First-principles data

Calculations on Y2MgCu4Ga3 in P-4m2 with r²SCAN yield a width of the photon-energy range with hyperbolic dispersion of 0.00 eV and a mean interband ε″ (800–2500 nm) of 33.

With r²SCAN, we obtain for ZnPuF5 in C2/c a dNN(Zn–F) of 1.96 Å and a dNN(Pu–F) of 2.24 Å.